DFT results

formula & space group & method & E$_f$ [eV per atom] \\
\hline
Lu2SCl4 & P-1 & r2SCAN & -2.5 \\
Sr2P2S6 & P21/c & r2SCAN+rVV10 & -1.3 \\
LaCu$_{16}$Hg$_7$AlSi$_7$Te$_{32}$ & P-42m & HSEsol & -0.3 \\
TiSn4O6 & P-421c & PBEsol & -1.8 \\
Nb$_4$Pt$_5$Sn$_5$ & I-4 & r2SCAN & -0.6 \\
Cs$_9$K$_3$Fe$_2$W$_4$O$_{24}$ & P-3m1 & r2SCAN+U & -2.0 \\
BaSrCa$_4$Ru$_8$Si$_8$ & P4mm & r2SCAN & -0.7 \\
Sr7ZnSn8O24 & P-4m2 & r2SCANh & -2.4 \\
Sc$_2$Hg$_4$Zn & P4/mmm & PBEsol & -0.3 \\
BaNb2O4 & Pbcn & r2SCAN & -2.8 \\
Si3O5S & C2/m & r2SCAN+rVV10 & -2.6 \\
KSr2Y2Ge2O8(AsO4) & P21/m & HSE06 & -2.5 \\